We ran r2SCAN with semicore states on an In atom (bonded to 5 O at 2.05 to 2.22 Å) in amorphous InGaZnO4 of low density (5.53 g/cm³) (defect-free, quenched sample 3) (remark: such values missed their lab check, which had only other elements; a learned potential made the glass) and found that its indium-115 quadrupolar coupling C_Q is 168 MHz.
When Ru(CH2CHCHCH2)(PhEt) adsorbed on Ru(10-11) (PhEt: ethylbenzene) is calculated with RPBE//rev-vdW-DF2 (remark: the same calculation in rev-vdW-DF2 missed its lab check on binding energies), the harmonic Gibbs free energy of adsorption at 10 Pa and 200 °C is -0.66 eV, the harmonic Gibbs free energy of adsorption at 10 Pa and 300 °C is -0.36 eV and the harmonic Gibbs free energy of adsorption at 10 Pa and 400 °C is -0.07 eV.
We ran r2SCAN on Os on Rh's site at the intrinsic stacking fault on (111) in Rh (space group Fm-3m) (remark: this method missed its lab check) and found that its Δγ per 1% of sites (dilute random solution estimate) is -6.0 mJ/m².
When the band of the Si-O stretch of OH bonded to Si (mixed with the motion of the slab's own bonds; one mode per cell) at the reacting site after the step Mo(CO)6 → Mo(CO)5* + CO on α-cristobalite SiO2(101) with 4.9 single silanols per nm² (1.6 nm² cell) is calculated with r2SCAN+rVV10 (remark: such values missed their lab check in r2SCAN+rVV10; the product may have lower forms), the harmonic vibrational frequency is 967 cm⁻¹ and the ν̃_harm with H replaced by ²H is 946 cm⁻¹.
We ran ωB97M-V/SMD//B3LYP-D4 with no outer waters on aqueous C2H8NO⁺ (singlet, protonated at alcohol O and amine N; ligand, in any protonation state: ethanolamine) and found that its most negative donor-atom IAO charge is -0.66 e and its highest IAO charge on any H atom is 0.414 e.
We ran PBE0-D3(BJ)//ωB97X-D3(BJ) on the product complex of the gas-phase ligand exchange Nb(CH3)3Cl2 + AlH3 → NbH(CH3)2Cl2 + AlH2(CH3) (singlet) (remark: not checked against measurements) and found that its ΔH(298 K) relative to separated reactants is -139.2 kJ/mol.
We ran r2SCAN-D4//PBE0-D3(BJ) on the gas-phase reaction Ni(C5Me5)2 → Ni(C5Me5) + C5Me5 (remark: not checked against measurements; a ground state's spin is unsure) and found that its bond dissociation enthalpy, ΔH_298 is 369.5 kJ/mol.
When gaseous IrCp2 (name: bis(cyclopentadienyl)iridium) is calculated with ωB97M-V//ωB97X-D3(BJ) (remark: not checked against measurements), the vertical IE is 4.52 eV, the IE_ad is 4.05 eV, the adiabatic electron affinity (EA_a) is 0.38 eV and the vertical electron detachment energy of the anion is 1.31 eV.